Formula, Space group, System, Functional, Remark, Formation enthalpy [eV/atom]
Ba2HFI2, P-4m2, 1 + 1 superlattice, WC, doubtful: it includes the strain energy of another functional's geometry, -2.2
MoWRhCo, "Pmmm, No. 47", periodic 1/1 multilayer, HSE06, -, 0.1
Pb2CdSnSe2S2, "Pm, No. 6", periodic 1/1 multilayer, MS2, doubtful: it includes the strain energy of another functional's geometry, -0.5
ZrTaV2Ge2, P4mm, -, PET-OMat-S (machine-learned potential), -, -0.5
AgAuC2O6, "R-3, No. 148", periodic 1/1 multilayer, SevenNet-l3i5 (machine-learned potential), -, -0.8
CaPbCu4O6, P21/m, 2 + 2 superlattice, TM, doubtful: it includes the strain energy of another functional's geometry, -1.0
ordered CoAl0.5Ga0.5Ge, "Pmc2_1, No. 26", periodic 1/1 multilayer, PET-OMat-S (machine-learned potential), -, -0.3
2H-CuAlO2, "P6_3/mmc, No. 194", -, RPA@r2SCAN, -, -2.4
W2HfVS8, Pmm2, 1 + 1 superlattice, r2SCAN+D3(BJ), -, -1.1
Zn3Co, "I4/mmm, No. 139", -, MACE-MPA-0 (machine-learned potential), -, 0.0
BaCa2SnO, P4/mmm, -, WC, doubtful: it includes the strain energy of another functional's geometry, -1.5
Mg2Co2Ga3, "C2/m, No. 12", -, PET-OMat-S (machine-learned potential), -, -0.2